GaInPAs [Cm, #8], -0.75% equibiaxial strain in (001) / HSE06@PBE / computed minimum direct energy gap 0.817 eV
MgHgSeTe [R3m, #160], applied [11-20]–[0001] shear of +6.75% / GW (G0W0@PBE) / computed minimum direct energy gap 0.818 eV
half-Heusler ScAuSn [F-43m] / WC (remark: doubtful: the gap is so narrow that the bands may be crossed or inverted) / computed minimum direct energy gap 1.341 eV
CdCs2Se2O6 [R-3m, #166] / r²SCAN / computed minimum direct energy gap 4.583 eV